Computed values

Compound; Space group; lab value; Method; Result
intermetallic CrMn2Pt; P4/mmm; -; r2SCAN + SOC; "magnetic anisotropy constant K 12.0 MJ/m³; magnetocrystalline anisotropy (MCA) 1.4 meV per magnetic atom; magnetic anisotropy field H_K 37 T; magnetic hardness parameter 4.79; theoretical (BH)_max 131 kJ/m³; spin contribution to the magnetization 0.81 T"
Sr2Pt2Ge; Fdd2; -; DFT-r2SCAN; "stiffness coefficient c11 108 GPa; stiffness coefficient c12 61.8 GPa; stiffness coefficient c13 45.1 GPa; stiffness coefficient c22 123 GPa; stiffness coefficient c23 44.8 GPa; stiffness coefficient c33 99.5 GPa"
gallium monoxide; P41212; -; DFT-r2SCAN; "ab-plane hole mass 7.3 mₑ; m_h* (∥ c) 9.1 mₑ"
CuMo3O10·H2O; Pnma; -; r2SCAN+U; "maximum sphere-projected spin moment 0.77 μB; average spin splitting in the highest 1 eV of occupied states 0.007 eV; average spin splitting in the lowest 1 eV of unoccupied states 0.002 eV"
La5P4F; I4; -; r2SCAN+rVV10; "hyperbolic bandwidth 0.00 eV; avg. Im ε_inter for λ from 800 to 2500 nm 5.6"
C10H12ClNO3; P21; -; r2SCAN+rVV10; "C 2p orbital occupancy per atom 2.7; band center ε_2p − E_VBM of occupied C states -4.88 eV; H 1s orbital occupancy per atom 0.7; band center ε_1s − E_VBM of occupied H states -5.30 eV; O 2p orbital occupancy per atom 4.7; band center ε_2p − E_VBM of occupied O states -3.26 eV"
K2Co(CO3)2·4H2O; P21/c; -; r2SCAN+U+rVV10; "principal component of the electric field gradient at the potassium site 1.74 ×10²¹ V/m²; electric field gradient asymmetry η at the potassium nucleus 0.11; unsigned quadrupole coupling constant (QCC) of K 2.53 MHz; highest ν_NQR(K) 1.27 MHz; principal component of the electric field gradient at the cobalt site 10.0 ×10²¹ V/m²; electric field gradient asymmetry η at the cobalt nucleus 0.85"
CaCo2P2O8; C2/c; -; r2SCAN+U; "ΔE_hull 6 meV/atom; density ρ 3.66 g/cm3"
intermetallic MgNi6Ga5; Cmmm; -; DFT-r2SCAN; formation energy -0.36 eV atom⁻¹
Na2CuPd2O6; C2/m; -; DFT-r2SCAN; net magnetic moment μ 0.00 μB/atom
intermetallic LaYCu3; Cmcm; -; DFT-r2SCAN; incompressibility 71 GPa
potassium bismuth zinc oxide (K3BiZn2O6); C2/m; -; DFT-r2SCAN; "m* of holes at 6° from the a-axis 1.5 mₑ; b-axis hole mass m_h,b 3.0 mₑ; hole effective mass at 6° from the c* axis 11 mₑ"
yttrium bismuth antimonide (Y4Bi2Sb); I-42d; -; r2SCAN+rVV10; "stiffness coefficient c11 124 GPa; stiffness coefficient c12 35.7 GPa; stiffness coefficient c13 36.4 GPa; stiffness coefficient c33 123 GPa; stiffness coefficient c44 26.8 GPa; stiffness coefficient c66 27.2 GPa"
sodium copper mercury fluoride (Na2CuHgF6); P21/c; -; DFT-r2SCAN; effective mass of electrons 6.70 mₑ
cesium rubidium scandium fluoride (Cs2RbScF6); Fm-3m; -; r2SCAN shifted to the HSE06 gap; "long-wavelength limit of the optical refractive index n_∞ 1.49; high-frequency dielectric constant 2.22; RI at 589 nm 1.50; Abbe coefficient 83; threshold energy for direct absorption of 1 per micrometer 8.98 eV; computed absorption onset relative to the band gap 0.16 eV"
AuGe2Te2; C2/c; -; r2SCAN+rVV10; DOS(E_F) 0.30 per eV per atom
PbTe; I4/mmm; PbTe (face-centred cubic): band gap = 0.29 eV; DFT-HSE06; computed bandgap energy 0.43 eV
manganese iron sulfide (MnFeS2); P-4m2; -; r2SCAN+rVV10; effective mass of electrons 1.10 mₑ
IrSiS; P21/c; -; DFT-r2SCAN; "∂E_g/∂p 13.5 meV/GPa; computed slope of E_g versus the natural logarithm of volume -2.28 eV; computed direct-gap volume deformation potential a_V -2.23 eV; incompressibility K 168 GPa"
C6H2Cl3OTl; C2/c; -; r2SCAN+rVV10; "shortest H–C distance 1.08 Å; shortest C–O distance 1.31 Å; distance between nearest carbon atoms 1.38 Å; shortest C–Cl distance 1.73 Å; shortest Tl–O distance 2.58 Å"
palladium scandium fluoride (PdScF6); P-1; -; DFT-r2SCAN; average on-site plus induced spin moment μ_s per Pd 1 μB
intermetallic YAgZnGa2; I-4m2; -; DFT-r2SCAN; incompressibility 89 GPa
neptunium zinc phosphide (NpZn3P3); P63/mmc; -; DFT-r2SCAN; E_F-referenced center of mass of the occupied P 3p partial DOS -3.52 eV
zirconium telluride (Zr5Te6); P-3m1; -; r2SCAN+rVV10; incompressibility 78 GPa